We ran MACE-MPA-0+D3(BJ) (machine-learned potential) on In₄Se₃S (P3m1, trigonal) and found that its lowest zone-centre optic mode frequency (negative when imaginary) is 19.79 1/cm.